Calculations on an isolated pair of neutral Nb and Os atoms (lowest electronic state found, classical scattering by the repulsive part of the potential, by centre-of-mass energy) with scalar-relativistic MP2 (remark: not checked against measurements; less sure, as one determinant describes the pair poorly; far from CCSD(T), as second order isn't enough) yield a momentum-transfer cross section at 100 eV of 4.65 Å², a momentum-transfer cross section at 300 eV of 3.22 Å², a momentum-transfer cross section at 1000 eV of 1.93 Å² and a momentum-transfer cross section at 3000 eV of 1.08 Å².

With optB88-vdW on rev-vdW-DF2 geometries, we obtain for an ordered monolayer of the thiol C11H24OS (R-SH → RS* + ½ H2, R = 11-hydroxyundecyl) on clean Co(0001) single-crystal surface (areal density 5.44 nm⁻², 2-molecule supercell) (remark: not checked against measurements; uncertain by about 0.2 μB) a coating-induced spin moment change of the ferromagnetic slab of -0.5 μB per molecule.

With transition-state theory on ωB97M-V//r2SCAN+rVV10, we obtain for the reaction O-[C4H12NSi]* + HfCl4 → O-HfCl3* + [C4H12NSi]Cl at a full inhibitor layer of bis(dimethylamino)dimethylsilane (bound by SiMe2(NMe2)2 + H* → SiC4H12N* + C2H7N; 2.1 per nm²) on amorphous SiO2 with 4.1 OH per nm² (1.45 nm² cell, gas at 10 Pa) (remark: not checked against measurements; from a constrained structure, not a true saddle; one patch of a glass that a learned potential made; the slab has a lower form; with estimated vibrations) a decadic logarithm of the rate coefficient in s⁻¹ for reaction out of the adsorbed state at 250 °C of -0.7.

With rev-vdW-DF2, we obtain for *Ti(C2H4)(CH3)Cl2 → *Ti(CH3)Cl2 + *C2H4 on the Al-terminated (110) facet of Al3Ti (remark: this method puts whole depositions too far uphill) a reaction energy E_rxn, non-interacting separate adsorbates of 0.47 eV.

Calculations on Ni substituting for Zr in zirconium oxide (ZrO2) [P42/nmc, No. 137] with r2SCAN with HSE06 band edges (remark: such peaks were too low in GaN; this method missed its lab check on levels) yield an emission maximum assuming radiative electron capture by a center of charge -1 of 2.40 eV.

With DFT-r2SCAN, we obtain for a Zn atom (bonded to 4 O; 3.82 Å from the defect) at interstitial H (charge -1; as H on metal; nearest metals Zn at 1.9 Å, In at 1.9 Å, In at 2.1 Å, In at 3.2 Å and In at 3.3 Å) in a-InGaZnO (In:Ga:Zn = 2:2:1) (remark: such values missed their lab check; a learned potential made the glass; usually not the lowest form at this charge) a zinc-67 quadrupolar coupling C_Q of -6.1 MHz and an asymmetry parameter η of the electric field gradient tensor of 0.53.

Calculations on AlH2(NH2) → AlH2 + NH2 (gas phase) with B2GP-PLYP-D3(BJ)//ωB97X-D3(BJ) (remark: not checked against measurements) yield a bond dissociation energy at 0 K of 4.63 eV.

Calculations on the gas-phase dissociative ionization e⁻ + LuI3 → LuI2 + I⁺ + 2 e⁻ with ωB97M-V//ωB97X-D3(BJ) (remark: not checked against measurements; includes a large, rough spin-orbit shift) yield a thermochemical threshold at 0 K of 14.05 eV.

With DFT (LDA), we obtain for wurtzite Al0.67Sc0.33N with B on 4.17% of the cation sites (stress-free, one quasi-random Al30Sc16B2N48 cell, single domain) (remark: not checked against measurements) a piezoelectric modulus e33 of 3.13 C/m², a piezoelectric modulus e31 of -0.85 C/m², a piezoelectric modulus e15 of -0.24 C/m² and an e31,eff of a substrate-clamped thin film of -3.19 C/m².

Calculations on an H atom (of a hydroxyl; nearest O at 0.981 and 1.95 Å; its O has Ga at 1.88 Å (which has 4 O), Zn at 2.04 Å (4 O)) at interstitial H (charge +1; as a hydroxyl; nearest metals Ga at 2.3 Å, Zn at 2.4 Å, Ga at 2.7 Å, Zn at 2.9 Å and Ga at 3.6 Å) in a-InGaZnO (In:Ga:Zn = 1:1:2) with HSE06 on r2SCAN geometries (remark: such values missed their lab check, which had only other elements; a learned potential made the glass) yield a ²H quadrupolar coupling constant (C_Q) of 0.248 MHz and an asymmetry parameter η of the electric field gradient tensor of 0.13.

With DFT-r2SCAN, we obtain for a Zn atom (bonded to 4 O; 3.72 Å from the defect) at interstitial H (charge -1; as H on metal; nearest metals Zn at 1.6 Å, Zn at 1.7 Å, Zn at 2.7 Å, Zn at 2.8 Å and In at 2.8 Å) in amorphous In-Zn-O with In:Zn = 1:5 (remark: such values missed their lab check; a learned potential made the glass; usually not the lowest form at this charge) a zinc-67 quadrupolar coupling C_Q of 20.9 MHz and an asymmetry parameter η of the electric field gradient tensor of 0.47.

Calculations on Si-O bond breaking by acid hydrolysis (H3O⁺, aqueous) in the Si(CH3)(OH)2-OSiH3 cluster model of a low-dielectric-constant organosilicate (3 additional explicit water molecules, 1 M etchant, associative mechanism) with PBE0-D3(BJ)/SMD//B3LYP-D4 (remark: this method missed its lab check; probably too high, as the hydronium must stay beside the bond) yield a G_rel of the reactant complex (RC) at 25 °C, with the infinitely separated reactants set to zero of 23.6 kJ mol⁻¹, a free energy of TS1 with respect to the isolated reactants at 25 °C (Si–O formation with 2 H transfers) of 87.1 kJ mol⁻¹, a ΔG(INT) vs. separated reactants (adduct, 25 °C) of 87.5 kJ mol⁻¹, a Gibbs free energy of TS2 (Si–O bond cleavage with H transfer) relative to the separated reactants at 25 °C of 86.7 kJ mol⁻¹ and a product-complex free energy at 25 °C, referenced to the free reactants of 36.1 kJ mol⁻¹.